Calculated properties

formula; space group; case; method; result
NbO2; I4_1/amd, #141; (001) in-plane biaxial strain of +1.5%; DFT (PBEsol); "density of states within about 0.2 eV of the Fermi energy 0.276 states/eV per atom; ΔE vs. the undeformed cell 10.83 meV atom⁻¹; average in-plane stress (tensile positive) 9.934 GPa"
Pb2TiSnO6; P4mm, #99; -; DFT-LDA; hole conductivity effective mass (directional harmonic mean) 0.659 m_0
FeCoB2; P2_1/m, #11; -; r²SCAN+rVV10; "density of states within about 0.2 eV of the Fermi energy 0.469 states/eV per atom; DOS spin polarization near E_F -55.30 %; largest local spin magnetic moment μ_spin 1.700 μB"
ordered GeS0.25Se0.75; Pm, #6; pressure: 6 GPa; rev-vdW-DF2; calculated min. direct gap 0.685 eV
Ga3Al3As5Sb; P3m1, #156; (0001) in-plane biaxial strain of +2%; HSE06 hybrid DFT; calculated min. direct gap 0.563 eV
In6As5Sb; P3m1; -3% biaxial strain in the (11-20) plane; PET-OMat-S (machine-learned potential); "ΔE vs. the undeformed cell 15.96 meV atom⁻¹; average in-plane stress (tensile positive) -2.805 GPa"
Pb2HfTiO6; P4mm, #99; -; TPSS; hole conductivity effective mass (directional harmonic mean) 0.521 m_0
InGa2P2As; P3m1, #156; -; PW91; hole conductivity effective mass (directional harmonic mean) 0.089 m_0